| Formula | Space group | Theory | Remark | top zone-centre optical mode [cm^-1] |
|---|---|---|---|---|
| B4Al2PSb5 | P3m1 | DFT (PBEsol) | without LO-TO splitting | 655 |